- ordered Cd₀.₅Hg₀.₅S₀.₂₅Se₀.₇₅ [P3m1, no. 156]: HSE06 hybrid DFT min. optical phonon freq. at Γ (imag. as negative) 22.18 1/cm